Calculated properties

Task: estimate the r2SCAN meta-GGA result for Al7NP6 (I-4m2, no. 119).
Answer: density 2.474 g/cm³, mean distance to the nearest neighbour 2.282 Å, lattice constant a 3.771 Å, lattice constant c 36.69 Å and mean distance from the Al site to its 4 nearest neighbours 2.303 Å

Q: What does r2SCAN meta-GGA give for Ga5N2P2Sb (I-4m2, no. 119)?
A: The density is 5.239 g/cm³, the mean distance to the nearest neighbour is 2.192 Å, the lattice constant a is 3.645 Å and the lattice constant c is 26.74 Å.

Q: What does DFT (PBEsol) give for MgMnBr6 (P312, no. 149)?
A: The density is 4.685 g/cm³, the mean distance to the nearest neighbour is 2.464 Å, the lattice constant a is 6.259 Å, the lattice constant c is 5.837 Å and the mean distance from the Br site to its 2 nearest neighbours is 2.559 Å.

Task: estimate the DFT (PBEsol) result for Ti4FeAl5 (P4/mmm, no. 123).
Answer: density 4.253 g/cm³, mean distance to the nearest neighbour 2.698 Å, lattice constant a 2.817 Å, lattice constant c 18.81 Å and mean distance from the Ti site to its first shell of neighbours 2.890 Å

Task: estimate the DFT (PBEsol) result for Ti5Al4 (I4/mmm).
Answer: density 4.017 g/cm³, mean distance to the nearest neighbour 2.711 Å, lattice constant a 9.597 Å, lattice constant c 3.117 Å and mean distance from the Al site to its 14 nearest neighbours 2.927 Å

Q: What does r²SCAN+rVV10 give for Zr2TiS2Se4 (P-3m1, no. 164)?
A: The density is 4.801 g/cm³, the mean distance to the nearest neighbour is 2.609 Å, the lattice constant a is 3.676 Å, the lattice constant c is 18.04 Å and the mean distance from the Zr site to its 6 nearest neighbours is 2.670 Å.

Task: estimate the HSE06 hybrid DFT result for CaTiIrGa (F-43m, no. 216).
Answer: density 8.803 g/cm³, mean distance to the nearest neighbour 2.778 Å, lattice constant a 6.415 Å and mean distance from the Ca site to its 8 nearest neighbours 2.778 Å

Task: estimate the r2SCAN meta-GGA result for BeHg4S5 (P3m1, no. 156).
Answer: density 6.804 g/cm³, mean distance to the nearest neighbour 2.408 Å, lattice constant a 4.015 Å, lattice constant c 33.97 Å and mean distance from the Be site to its 4 nearest neighbours 2.312 Å

Task: estimate the DFT (PBEsol) result for RePt3 (P63/mmc, no. 194).
Answer: density 21.54 g/cm³, mean distance to the nearest neighbour 2.690 Å, lattice constant a 5.502 Å, lattice constant c 4.537 Å and mean distance from the Pt site to its 12 nearest neighbours 2.765 Å

Task: estimate the r2SCAN meta-GGA result for B2 RhAl (Pm-3m) (+0.75% biaxial strain in the (001) plane).
Answer: density 8.096 g/cm³, mean distance to the nearest neighbour 2.587 Å, shortest distance from Rh to its first shell of neighbours 2.587 Å, longest distance from Rh to its first shell of neighbours 2.587 Å and strain normal to the (001) plane -0.586 %
As measured, unstrained RhAl (Pm-3m) has a density of 8.1 g/cm³ (X-ray).

Q: What does r2SCAN meta-GGA give for CsCdTlP2 (C2/m, no. 12)?
A: The density is 5.287 g/cm³, the mean distance to the nearest neighbour is 2.784 Å, the lattice constant a is 14.57 Å, the lattice constant b is 4.362 Å, the lattice constant c is 10.37 Å and the β of the conventional cell is 102.9 °.

Q: What does DFT (PBEsol) give for Ti2Cu3Ru (Cmmm)?
A: The density is 8.166 g/cm³, the mean distance to the nearest neighbour is 2.520 Å, the lattice constant a is 3.601 Å, the lattice constant b is 11.02 Å, the lattice constant c is 3.969 Å and the mean distance from the Ru site to its 8 nearest neighbours is 2.579 Å.